Simulation summary

Ru2Rh4CoPtAl8 (space group I4mm) | DFT-PBEsol | energy of formation: -0.93 eV/atom